DFT results

Within rev-vdW-DF2, Co2 La2 Pb1 in R-3m is found to have a density of states within about 0.2 eV of the Fermi energy of 1.020 states/eV per atom.

Al2 Co4 Cr1 Mn1 in R-3m was studied in HSE12, where its density of states within about 0.2 eV of the Fermi energy equals 0.434 states/eV per atom, its spin polarisation in the vicinity of the Fermi level equals -45.77 % and its maximum local spin moment equals 3.654 μB.

Cd4SSe2Te in P4/mmm was studied in r2SCAN, where its density of states within about 0.2 eV of the Fermi energy equals 0.094 states/eV per atom.

As1 Co1 Sc2 in Amm2 (+2.4% equibiaxial strain in (010), other strain components zero) was studied in WC, where its density of states within about 0.2 eV of the Fermi energy equals 0.706 states/eV per atom and its average v<sub>F</sub> equals 1.912 10⁵ m/s.

Within HSE06, C3 P1 V6 in R3 is found to have a density of states within about 0.2 eV of the Fermi energy of 0.368 states/eV per atom.

Al1 Rh2 W1 in P4/mmm (+2% equibiaxial strain in (100), other strain components zero) was studied in PBEsol, where its density of states within about 0.2 eV of the Fermi energy equals 0.359 states/eV per atom, its average v<sub>F</sub> equals 5.465 10⁵ m/s, its total energy per atom referenced to zero strain equals 19.59 meV per atom and its mean in-plane stress σ<sub>∥</sub> (positive = tensile) equals 11.00 GPa.

Ge1 Ni2 in P6<sub>3</sub>/mmc (-0.8% axial strain in the [11-20] direction) was studied in PBEsol, where its density of states within about 0.2 eV of the Fermi energy equals 0.604 states/eV per atom, its total energy per atom referenced to zero strain equals 0.365 meV per atom and its uniaxial tensile stress (negative in compression) equals -1.135 GPa.

Ta1 Ti4 W5 in P4/mmm was studied in r2SCAN, where its density of states within about 0.2 eV of the Fermi energy equals 1.429 states/eV per atom, its second-order elastic constant C<sub>11</sub> equals 260.8 GPa, its second-order elastic constant C<sub>12</sub> equals 174.9 GPa, its second-order elastic constant C<sub>13</sub> equals 186.5 GPa, its second-order elastic constant C<sub>33</sub> equals 262.4 GPa and its second-order elastic constant C<sub>44</sub> equals 46.52 GPa.

Within MS-B86bl, Ge1 Ta2 in I4/mmm (lattice fixed to that of Ta<sub>2</sub>Sn) is found to have a density of states within about 0.2 eV of the Fermi energy of 0.468 states/eV per atom and an average v<sub>F</sub> of 5.186 10⁵ m/s.

Within N12, Co4 Ga3 Mn1 in Pmmm ((100) plane strained biaxially by +2.4%) is found to have a density of states within about 0.2 eV of the Fermi energy of 0.537 states/eV per atom, a spin polarisation in the vicinity of the Fermi level of 39.33 % and a maximum local spin moment of 2.917 μB.

Hf1 In5 Pt1 in P4/mmm was studied in MS-B86bl, where its density of states within about 0.2 eV of the Fermi energy equals 0.410 states/eV per atom.

HfNb2MoAs4 in Pmm2 (on the lattice of TaNb2MoAs4) was studied in SCAN (remark: doubtful: the average over energy may be far from the value at the Fermi level itself, and can even change the other way), where its density of states within about 0.2 eV of the Fermi energy equals 0.259 states/eV per atom.